* isolated slab with 8 metal-atom layers built from bulk P42/nmc HfO2 in the (112) orientation, indices w.r.t. 3.6×3.6×5.2 Å cell, 2×1 in-plane repeat, clean: r2SCAN on r2SCAN+rVV10 geometries (remark: not checked against measurements; it may have no barrier to the lower form; only metastable) surface energy (mean of both faces) 1.80 J/m², energy relative to the bulk monoclinic (P21/c) phase 657.3 meV per cation, magnitude of the difference between its faces' vacuum levels 0.00 eV
* a free-standing (001) film of 8 cation layers cut from polar orthorhombic (Pca21) ZrO2, polar axis c, 1×2 cell, with 1 × (O²⁻ added on the positive face and O²⁻ taken off on the negative face) per 53 Å² cell: one-shot HSE06 on r2SCAN+rVV10 orbitals and geometries (remark: not checked against measurements) surface energy (mean of both faces) 1.76 J/m², energy relative to the bulk monoclinic (P21/c) phase 428.5 meV per cation, energy of the crystal that it was cut from relative to the bulk monoclinic (P21/c) phase 62.4 meV per cation
* substrate-free Hf0.5Zr0.5O2 film 8 cation layers thick, cut parallel to the (011) plane of the monoclinic P21/c crystal, bare, with alternating planes of hafnium and zirconium: r2SCAN+rVV10 (remark: not checked against measurements) surface energy (mean of both faces) 1.89 J/m², energy relative to the bulk monoclinic (P21/c) phase 553.8 meV per cation, magnitude of the difference between its faces' vacuum levels 0.00 eV